Computed values

At the ωB97X-D3(BJ) level, gaseous SiHCl⁺ (doublet, cation of: chlorosilylene) shows a Si partial atomic charge (Hirshfeld) of 0.79 e, a H partial atomic charge (Hirshfeld) of 0.06 e, a Cl partial atomic charge (Hirshfeld) of 0.16 e, a Hirshfeld spin population on the Si atom of 0.72, a Hirshfeld spin population on the H atom of 0.15 and a Hirshfeld spin population on the Cl atom of 0.13.

At the ωB97X-D3(BJ) level, gaseous SiMe⁻ (triplet, anion of: methylsilicon) shows a Si partial atomic charge (Hirshfeld) of -0.67 e, a charge on the methyl ligand from Hirshfeld population analysis of -0.33 e, a Hirshfeld spin population on the Si atom of 1.80 and a Hirshfeld spin population on CH₃ of 0.20.

At the ωB97X-D3(BJ) level, gaseous Si(NHtBu)⁺ (singlet, cation of: (tert-butylamido)silicon) shows a Si partial atomic charge (Hirshfeld) of 0.65 e and a Hirshfeld charge on the tert-butylamido ligand of 0.35 e.

At the ωB97X-D3(BJ) level, gaseous Si(CF3)Cl3 (name: trichloro(trifluoromethyl)silane) shows a Si partial atomic charge (Hirshfeld) of 0.34 e, a net charge on the trifluoromethyl ligand from Hirshfeld population analysis of -0.13 e and a Hirshfeld charge on each Cl atom of -0.07 e.

According to ωB97X-D3(BJ), gaseous SiCl3(Me-amd) (name: trichloro(N,N'-dimethylacetamidinato)silane) has a Si partial atomic charge (Hirshfeld) of 0.35 e, a minimum Hirshfeld charge on a single Cl atom of -0.20 e, a most positive Hirshfeld charge on a single Cl atom of -0.15 e and a Hirshfeld charge on the N,N'-dimethylacetamidinato ligand of 0.15 e.

At the ωB97X-D3(BJ) level, gaseous Si(NMe2)(OMe)⁺ (doublet, cation of: (dimethylamido)(methoxo)silicon) shows a Si partial atomic charge (Hirshfeld) of 0.69 e, a net Hirshfeld charge on the dimethylamide ligand of 0.23 e, a methoxo ligand charge (Hirshfeld) of 0.08 e, a Hirshfeld spin population on the Si atom of 0.75, an integrated spin density on the dimethylamido moiety (Hirshfeld partitioning) of 0.11 and an integrated spin density on the MeO moiety (Hirshfeld partitioning) of 0.14.

According to ωB97X-D3(BJ), gaseous SiCl3(dmp)⁻ (doublet, anion of: trichloro(3-dimethylaminopropyl)silane) has a Si partial atomic charge (Hirshfeld) of 0.18 e, a minimum Hirshfeld charge on a single Cl atom of -0.34 e, a most positive Hirshfeld charge on a single Cl atom of -0.27 e, a Hirshfeld charge on the 3-dimethylaminopropyl ligand of -0.25 e, a Hirshfeld spin population on the Si atom of 0.54 and a lowest Hirshfeld spin population among the chlorine atoms of 0.07.

At the ωB97X-D3(BJ) level, gaseous SiMe2(nBu) (name: butyldimethylsilicon) shows a Si partial atomic charge (Hirshfeld) of 0.26 e, a net charge on each methyl ligand from Hirshfeld population analysis of -0.09 e, a Hirshfeld charge on the butyl ligand of -0.08 e, a Hirshfeld spin population on the Si atom of 0.73, a Hirshfeld spin density on each methyl ligand of 0.08 and a Hirshfeld spin population on the butyl ligand of 0.10.